{"compound": "Mg2SnSiN4", "space_group": "Pm", "method": "PET-OMAD-S+D3(BJ) (machine-learned potential)", "energy of mixing from MgSiN2 and MgSnN2 in the P3m1 structure [meV/atom]": -5.450}